Calculated properties

compound & case & theory & remark & O K-edge absorption onset at a cross section of 0.25 Mb [eV] & spectral centroid E$_{c}$ of the oxygen K-edge absorption in the range 528 to 548 eV [eV] & O K-edge XANES peak energy (peak 1 of 2) [eV] & energy of the 2nd of 2 maxima in the oxygen K-edge X-ray absorption spectrum [eV] \\
\hline
low-density amorphous InGaZnO$_{4}$ (4.75 g/cm³) & O atom (neighbours Zn at 2.05 Å (which has 5 O), In at 2.18 Å (5 O), In at 2.21 Å (6 O), In at 2.31 Å (6 O)), defect-free, quenched sample 1, rearranged to a lower form, 1 eV broadening, energy scale calibrated to ZnO's measured peak & r²SCAN with half a core hole & such values missed their lab check; a learned potential made the glass & 531.28 & 538.30 & 533.4 & 538.9 \\